Calculated properties

Crystal & Symmetry & System & Theory & Remark & Result \\
\hline
BaAgScSe3 & P21/m, No. 11 & antisite barium on the scandium sublattice & HSE06 & - & acceptor level (0/1−) above E_v 0.03 eV; acceptor level (0/1−) below E_c 1.39 eV \\
Ag2SnTeS2 & Imm2, No. 44 & strontium incorporated on the silver sublattice & HSE06 & - & donor level (1+/0) above E_v 0.92 eV; donor level (1+/0) below E_c 0.01 eV \\
Dy2O3 & Ia-3 & O vacancy & DD-RSH-CAM & 4f levels left out & double acceptor level (1−/2−) above E_v 6.79 eV; double acceptor level (1−/2−) below E_c 0.12 eV \\
silicon-I & - & iron at an interstitial site next to a substitutional zinc atom & r²SCAN & at or just beyond a band edge in HSE06 & donor level (1+/0) above E_v -0.06 eV \\
ordered InAs0.25P0.75 & Amm2, No. 38 & selenium incorporated on the phosphorus sublattice, 4d position, fractional coordinates 0, 0.25, 0.62 & r²SCAN+rVV10 with HSE06 band edges & - & donor level (1+/0) above E_v 1.09 eV; donor level (1+/0) below E_c 0.01 eV \\
InGaZnO4 (IGZO) & P2/m, No. 10 & tin incorporated on the gallium sublattice next to fluorine incorporated on the oxygen sublattice, ordered arrangement of the alloy atoms & HSE06 & - & transition level (2+/0) above E_v 2.73 eV; transition level (2+/0) below E_c 0.26 eV \\
ordered Hf0.5Zr0.5O2 & Pc, No. 7 & oxygen interstitial next to an oxygen interstitial, ordered arrangement of the alloy atoms & r²SCAN & the host may rearrange around O_i–O_i(+4); O_i–O_i(+4) may not be converged & transition level (4+/2+) above E_v -0.01 eV \\
SrSn(PO4)2 & C2/c & Al on Sn's site & r²SCAN with HSE06 band edges & further charges may be stable & acceptor level (0/1−) above E_v 1.81 eV; acceptor level (0/1−) below E_c 4.01 eV \\
Li2HfO3 (lithium hafnate) & C2/c, No. 15 & antisite hafnium on the lithium sublattice, 4e (0, 0.24, 0.25) & r²SCAN with HSE06 band edges & further charges may be stable & transition level (3+/1+) above E_v 4.94 eV; transition level (3+/1+) below E_c 1.07 eV \\
TiSn2O4 & P42/mbc & In on Sn's site & HSE06 & - & donor level (1+/0) above E_v 0.82 eV; donor level (1+/0) below E_c 1.14 eV; acceptor level (0/1−) above E_v 0.86 eV; acceptor level (0/1−) below E_c 1.10 eV \\
Ti2Rh2SbAs & Pm & Ti vacancy, site 1b at 0.63 0.5 0.88 & r²SCAN with HSE06 band edges & further charges may be stable & double acceptor level (1−/2−) above E_v 0.48 eV; double acceptor level (1−/2−) below E_c 1.01 eV; triple acceptor level (2−/3−) above E_v 0.55 eV; triple acceptor level (2−/3−) below E_c 0.95 eV; transition level (3−/4−) above E_v 0.62 eV; transition level (3−/4−) below E_c 0.88 eV \\
LaCuHf2N4 & Cmcm & La on Hf's site & HSE06 & - & acceptor level (0/1−) above E_v 0.00 eV; acceptor level (0/1−) below E_c 1.01 eV \\